When Ag10Cu3Au (Pm, monoclinic) is calculated with PET-OMat-S (machine-learned potential), the V/N is 16.6 Å³/atom.
We ran PBEsol+DMFT on Mn3Ru2CoAs3 (Amm2, orthorhombic) and found that its long-time d-shell moment in the paramagnet (maximum over sites) is 3.471 Bohr magnetons and its highest instantaneous on-site magnetic moment of the d electrons is 3.638 Bohr magnetons.
When a Zn-for-Ge substitution (Zn_Ge) (site 1 of 3) in Sr2AgGa3Ge4 (C222, orthorhombic) (substituted fraction x = 1/12) is calculated with r2SCAN+D3(BJ), the electronic DOS in a window of about ±0.4 eV centered on the Fermi energy is 0.268 states/eV per atom.
We ran HISS on a sheet of TiS3 (Cmcm) (3 layers) and found that its electron affinity is 4.65 eV.
We ran WC on a neutral Te-on-Hg antisite defect (Te_Hg) in HgCdSeTe (R3m, rhombohedral) (28-atom host supercell, chemical potentials taken from the elemental phases) (remark: doubtful: it includes the strain energy of another functional's geometry) and found that its E_f is 1.84 eV.
When Ba3PbO4 (P4mm, tetragonal) is calculated with HSE06+D3, the crystallographic density Dx is 7.111 g/cm3, the mean nearest-neighbor separation is 2.445 Å, the average nearest-neighbor distance around Pb (CN = 4) is 2.379 Å and the average nearest-neighbor distance around Ba (CN = 4) is 2.555 Å.
When FeCoPtNi (R3m, rhombohedral) is calculated with vdW-DF-C09, the electronic DOS in a window of about ±0.2 eV centered on the Fermi energy is 1.222 states/eV per atom, the avg. Fermi velocity vF is 2.579 10⁵ m/s, the degree of spin polarisation around EF is -69.13 % and the maximum atom-resolved spin moment is 2.650 Bohr magnetons.
When Pd3CoPtNi7 (Pmm2, orthorhombic) is calculated with PET-OMat-S (machine-learned potential), the V/N is 12.5 Å³/atom.
We ran r2SCAN on Zr4TeSe3 (Pmm2, orthorhombic) and found that its electronic DOS in a window of about ±0.4 eV centered on the Fermi energy is 0.425 states/eV per atom and its max. Γ phonon freq. (computed cell) is 233.6 cm^-1.
When a neutral Ni vacancy (V_Ni) in BaIrNiAs2 (I-4m2, tetragonal) (25-atom host supercell) is calculated with PBEsol, the electronic DOS in a window of about ±0.4 eV centered on the Fermi energy is 0.744 states/eV per atom.
We ran PBEsol on a W-for-Nb substitution (W_Nb) in Nb3Rh (Pm-3n, cubic) (substituted fraction x = 1/24) and found that its ΔE_sub is 0.47 eV.
We ran LMBJ on a neutral Ga vacancy (V_Ga) (site 2 of 2) in Ga2AlN3 (P31m, trigonal) (36-atom host supercell) and found that its net μ_spin per cell is 3 Bohr magnetons and its maximum atom-resolved spin moment is 0.551 Bohr magnetons.
We ran PBEsol on the (100) facet of RhNi4Cu4 (I4/mmm, tetragonal) (7.6 Å thick) and found that its net magnetization is 0.27 μB/atom.
We ran r2SCAN+SOC on a Ga-for-Hg substitution (Ga_Hg) in AgHg2AlSe4 (I-42m, tetragonal) (substituted fraction x = 1/8) (remark: doubtful: it includes the strain energy of another functional's geometry) and found that its ΔE_sub is -0.10 eV.
When Fe2Co3PtNi2 (Cmmm, orthorhombic) is calculated with HSE06 (remark: doubtful: the cell isn't fully relaxed), the electronic DOS in a window of about ±0.4 eV centered on the Fermi energy is 0.326 states/eV per atom, the degree of spin polarisation around EF is -44.29 % and the maximum atom-resolved spin moment is 3.405 Bohr magnetons.
We ran HISS on a Ta-for-Hf substitution (Ta_Hf) in HfRh3Ge2 (P63/mmc, hexagonal) (substituted fraction x = 1/6) and found that its electronic DOS in a window of about ±0.4 eV centered on the Fermi energy is 0.190 states/eV per atom.
We ran HISS on a neutral Ca vacancy (V_Ca) in a sheet of Sr2CaI6 (45-atom host supercell) and found that its theoretical maximum gap around the Fermi energy is 3.391 eV, its theoretical HOMO-LUMO energy gap ΔEHL is 1.952 eV, its net μ_spin per cell is 2 Bohr magnetons and its maximum atom-resolved spin moment is 0.422 Bohr magnetons.
When a neutral Te vacancy (V_Te) in Sc2BiTe (R3m, rhombohedral) (28-atom host supercell, chemical potentials taken from the elemental phases) is calculated with r2SCAN, the E_f is 4.05 eV.
We ran SOGGA on the (11-20) facet of Ru2CoAl3 (P-3m1, trigonal) (10.4 Å thick) and found that its electron work function is 4.76 eV.
We ran MACE-MPA-0 (machine-learned potential) on the (100) facet of LiAgSO4 (I-4, tetragonal) (12.7 Å thick) and found that its specific surface energy is 0.29 J m-2.
We ran optB88-vdW on the (010) facet of Mg2Rh3Si (Cmmm, orthorhombic) (19.0 Å thick) and found that its electron work function is 4.50 eV.
When a thin (010)-oriented layer of Ta5Sn (~14 Å thick ({110} of the parent cubic lattice), outermost Ta replaced by V) is calculated with r2SCAN, the electronic DOS in a window of about ±0.2 eV centered on the Fermi energy is 0.723 states/eV per atom, the degree of spin polarisation around EF is -3.02 % and the maximum atom-resolved spin moment is 2.333 Bohr magnetons.
We ran PBEsol on chalcopyrite copper aluminum diselenide (I-42d, tetragonal) and found that its electron band mass is 0.11 m_0.
We ran PBEsol on the (010) surface of Sr2YSbO6 (P21/c) (11.7 Å film) and found that its ionization potential (IP) is 5.71 eV.
When Pt5Ag3 (Cmmm, orthorhombic) is calculated with MN15-L, the electronic DOS in a window of about ±0.4 eV centered on the Fermi energy is 0.708 states/eV per atom.
We ran PBEsol on a neutral Ge-on-Ca antisite in Ca2RuNiGe2 (P-4m2) (24-atom cell) and found that its electronic DOS in a window of about ±0.4 eV centered on the Fermi energy is 0.573 states/eV per atom.
When the (100) facet of In4GaTe4Se (Imm2, orthorhombic) (4.3 Å thick) is calculated with PBEsol, the mean nearest-neighbor separation is 2.813 Å, the height difference between the highest and lowest nuclei in the film is 3.799 Å and the separation of the closest pair of atoms is 2.581 Å.
When the (100) surface of Cd2SnSiAs4 (I-4) (9.0 Å film) is calculated with HSE06, the theoretical bandgap energy is 1.13 eV.
We ran LDA on the (110) surface of AgCd (Pm-3m) (7.0 Å film) (remark: doubtful) and found that its electronic DOS in a window of about ±0.2 eV centered on the Fermi energy is 0.366 states/eV per atom.
When a Ca-for-Mo substitution (Ca_Mo) in cubic perovskite BaMoO3 (substituted fraction x = 1/8) is calculated with HSE06 (remark: doubtful), the ΔE_sub is -2.65 eV.
When neutral O in an interstitial position (O_i) in TaNb3Co6Cu2 (Cm, monoclinic) (36-atom host supercell) is calculated with HSE06, the electronic DOS in a window of about ±0.4 eV centered on the Fermi energy is 0.590 states/eV per atom.
When Al substituting for Pb in CaPb4S5 (I4/m) (1 in 12) is calculated with PBEsol, the theoretical maximum gap around the Fermi energy is 1.086 eV and the theoretical HOMO-LUMO energy gap ΔEHL is 0.000 eV.